ZnInSbTe [Pmn21] was studied in r2SCAN+rVV10, where its net spin moment equals 0.00 μ_B/atom.